At the rev-vdW-DF2 level, an adlayer of EtCp on Al/Co-terminated CoAl(110) (0.91 nm² cell) (remark: not checked against measurements; lies above a mixture of thinner and denser layers in rev-vdW-DF2) shows an E_f per adsorbate at 3.3 nm⁻² (average, referenced to CH4(g) and H2(g)) of 6.05 eV.
At the optB88-vdW//rev-vdW-DF2 level, I adlayer on the Si-terminated CoSi2(111) surface (1.12 nm² cell) (remark: not checked against measurements) shows an E_form per adsorbate (mean, 6.3 nm⁻², I2(g) reference) of -1.19 eV, an E_form per adsorbate (mean, 7.2 nm⁻², I2(g) reference) of -1.13 eV and an E_form per adsorbate (mean, 8.1 nm⁻², I2(g) reference) of -1.09 eV.
At the RPBE//rev-vdW-DF2 level, an adlayer of RhCp on Rh(211) (1.78 nm² cell) (remark: not checked against measurements) shows an adlayer formation energy per adsorbate at 4.5/nm², with bulk Rh, gaseous CH4 and gaseous H2 as reference states of 6.69 eV.
At the optB88-vdW//rev-vdW-DF2 level, an adlayer of CN on Si-terminated Mo3Si(110) (1.35 nm² cell) (remark: not checked against measurements; lies above a mixture of thinner and denser layers in rev-vdW-DF2) shows a coverage-dependent average formation energy per adsorbate, θ = 3.0 nm⁻², relative to CH4, NH3 and H2 in the gas phase of 2.44 eV.
At the r2SCAN+rVV10//rev-vdW-DF2 level, an adlayer of BH on Mo(110) (1.12 nm² cell) (remark: at best metastable in rev-vdW-DF2) shows an E_f per adsorbate at 23.2 nm⁻² (average, referenced to BH3(g) and H2(g)) of -1.46 eV.
According to rev-vdW-DF2, F adatoms on the mixed Ru–Si-terminated (110) surface of CsCl-type RuSi (0.97 nm² cell) (remark: not checked against measurements; the surface itself rearranges; at best metastable in rev-vdW-DF2; lies above a mixture of thinner and denser layers in rev-vdW-DF2; may be far too high, as forms that rebuild the surface were set aside) has an E_form per adsorbate (mean, 14.4 nm⁻², F2(g) reference) of -3.17 eV and an E_form per adsorbate (mean, 15.4 nm⁻², F2(g) reference) of -3.20 eV.
According to rev-vdW-DF2, N adatoms on the Si-terminated (011) surface of IrSi (axes b < a < c) (1.57 nm² cell) (remark: not checked against measurements; the surface itself rearranges; lies above a mixture of thinner and denser layers in rev-vdW-DF2) has an E_form per adsorbate (mean, 2.5 nm⁻², N2(g) reference) of 0.73 eV and an E_form per adsorbate (mean, 5.1 nm⁻², N2(g) reference) of 0.65 eV.
According to rev-vdW-DF2, a C5H5 adsorbate layer on the iridium (211) surface (1.09 nm² cell) (remark: not checked against measurements; a forced packing, past saturation) has an E_f per adsorbate at 4.6 nm⁻² (average, referenced to CH4(g) and H2(g)) of 4.89 eV and an E_f per adsorbate at 5.5 nm⁻² (average, referenced to CH4(g) and H2(g)) of 5.57 eV.